* BaPt2Ge2 (space group C2/m): DFT (r2SCAN) density of states at the Fermi level 0.31 per eV per atom
* AlIr2B2 (space group I4/mmm): DFT (r2SCAN) density of states at the Fermi level 0.41 per eV per atom
* Ni2TiGe (space group P63/mmc): DFT (r2SCAN) density of states at the Fermi level 0.80 per eV per atom
* Ga2Fe3 (space group R-3m): DFT (r2SCAN) density of states at the Fermi level 0.48 per eV per atom
* GaTaCo2 (space group P63/mmc): DFT (r2SCAN) density of states at the Fermi level 0.28 per eV per atom
* NiHoC2 (space group Amm2): DFT (r2SCAN) density of states at the Fermi level 0.25 per eV per atom
* PdNi3Hf3As4 (space group Pm): DFT (r2SCAN) density of states at the Fermi level 0.096 per eV per atom
* Ca8P5Se (space group I-4): DFT (r2SCAN) density of states at the Fermi level 0.48 per eV per atom
* TaNi3Pd2 (space group Cmmm): DFT (r2SCAN) density of states at the Fermi level 0.52 per eV per atom
* Hf2Sc6Y (space group P-6m2): DFT (r2SCAN) density of states at the Fermi level 0.73 per eV per atom
* Al3RuCa2 (space group R-3m): DFT (r2SCAN) density of states at the Fermi level 0.62 per eV per atom
* ordered Mg0.5Zn0.5Ni (space group I4/mmm): DFT (r2SCAN) density of states at the Fermi level 0.27 per eV per atom
* Ag6Y5Ca (space group Cmmm): DFT (r2SCAN) density of states at the Fermi level 0.60 per eV per atom
* Ti5Sb3Se (space group P63/mcm): DFT (r2SCAN) density of states at the Fermi level 0.79 per eV per atom
* Ca5Cu2Ag (space group I4/mcm): DFT (r2SCAN) density of states at the Fermi level 0.56 per eV per atom
* Ga2ZnMgCa (space group I-4m2): DFT (r2SCAN) density of states at the Fermi level 0.43 per eV per atom
* Chevrel phase Mo6InSe8 (space group R-3): DFT (r2SCAN) density of states at the Fermi level 0.63 per eV per atom
* SnAu14Pt (space group Amm2): DFT (r2SCAN) density of states at the Fermi level 0.35 per eV per atom
* In3AgZr12 (space group P4/mmm): DFT (r2SCAN) density of states at the Fermi level 0.95 per eV per atom
* RhAuBi6 (space group R-3): r2SCAN+rVV10 density of states at the Fermi level 0.49 per eV per atom
* Sc2ZrCu3 (space group Cmmm): DFT (r2SCAN) density of states at the Fermi level 0.74 per eV per atom
* Pt2Nd (space group Fd-3m): DFT (r2SCAN) density of states at the Fermi level 0.28 per eV per atom
* Sc4AlSnN2 (space group P-6m2): DFT (r2SCAN) density of states at the Fermi level 0.43 per eV per atom
* Cu2Mg2La (space group C2/m): DFT (r2SCAN) density of states at the Fermi level 0.49 per eV per atom
* GaSc3O (space group Cmcm): DFT (r2SCAN) density of states at the Fermi level 0.63 per eV per atom
* Cu2LaCaGe4 (space group Amm2): DFT (r2SCAN) density of states at the Fermi level 0.30 per eV per atom
* Ca2RhCu (space group Amm2): DFT (r2SCAN) density of states at the Fermi level 0.37 per eV per atom
* TlSr2Na2 (space group I4/mmm): DFT (r2SCAN) density of states at the Fermi level 0.59 per eV per atom
* TbCo2B2 (space group I4/mmm): DFT (r2SCAN) density of states at the Fermi level 0.29 per eV per atom
* NiCrSi (space group Pnma): DFT (r2SCAN) density of states at the Fermi level 0.45 per eV per atom
* Pt2Ca3Ge2 (space group Pbcm): DFT (r2SCAN) density of states at the Fermi level 0.36 per eV per atom
* Cu2Mg2Y (space group P21/m): DFT (r2SCAN) density of states at the Fermi level 0.47 per eV per atom